Calculated properties

amorphous SiO2 with 4.1 OH per nm², reaction [C4H9O3P]H* + RuCp2 → [C4H9O3P]Ru(C5H5)* + CpH (RuCp2 = bis(cyclopentadienyl)ruthenium) at a full inhibitor layer of butylphosphonic acid (bound by BuPO3H2 + OH* → PC4H10O3* + H2O; 3.4 per nm²), less one molecule per cell,, 1.45 nm² cell, gas at 10 Pa by transition-state theory on rev-vdW-DF2//r²SCAN+rVV10 (remark: not checked against measurements; one patch of a glass that a learned potential made; the slab has a lower form; with estimated vibrations) → activation energy of the reaction from the adsorbed state, from the local Arrhenius slope at 250 °C 2.10 eV, log10 k_fwd (k_fwd in s⁻¹, adsorbed reactant) at 250 °C -8.6, base-10 logarithm of the reverse rate coefficient in s⁻¹ at 250 °C 1.4, Ea for desorption of the gaseous product (Arrhenius, 250 °C) 1.53 eV, log10 of the desorption rate constant of the gaseous product in s⁻¹ at 250 °C 3.2, log10 γ (γ = reaction probability per collision) at 250 °C -17.7
a-InGaZnO₄ (low density, 5.53 g/cc), O atom (bonded to 2 In and 1 Zn at 1.89 to 2.05 Å), defect-free, melt-quenched sample 6 by LAK on r²SCAN geometries (remark: such values missed their lab check; a learned potential made the glass) → ¹⁷O C_Q 4.45 MHz